r²SCAN gives tin on the indium site near the interface of a-Al2O3 on a-In3GaZn2O8 (distance from interface 1 into the amorphous In3GaZn2O8: 6.6 Å) (remark: one site in one model; shallow levels aren't counted) a stable charge state across the a-In3GaZn2O8 band gap of 1 e.